According to r2SCAN on HSE06 geometries, the (Ca_{Ga} + Ca_{Ga}) complex in wurtzite GaN (charge -1, spin 1/2, about Cs symmetry) has a net spin on all the Ca atoms of 0.05 electrons, a net spin on all the Ga atoms of -0.02 electrons and a net spin on all the N atoms of 0.97 electrons.
At the DD-PBE0 on HSE06 geometries level, a Ca_{Ga} center in beta-Ga₂O₃ in C2/m (charge 0, spin 1/2, on the Ga site with 6 O at a mean 2.00 Å, about C1 symmetry) shows a net spin on all the Ca atoms of 0.00 electrons, a net spin on all the Ga atoms of -0.01 electrons and a net spin on all the O atoms of 1.02 electrons.
At the PBEsol on HSE06 geometries level, the (N_{O} + Ca_{Hf}) complex in m-HfO₂ (charge -2, spin 1/2, on the O site with 4 Hf at a mean 2.20 Å, about C1 symmetry) shows a net spin on all the Ca atoms of 0.03 electrons, a net spin on all the Hf atoms of 0.00 electrons, a net spin on all the N atoms of 0.74 electrons and a net spin on all the O atoms of 0.23 electrons.